HSE run on Al4Ga2P3Sb3 [#115], (001)-plane biaxial strain: -2.4% finished: calculated minimum direct band gap = 1.145 eV, hole effective mass (harmonic mean over directions) = 0.220 mₑ, E_strain = 10.93 meV per atom, half-trace of the in-plane stress tensor (compression negative) = -2.969 GPa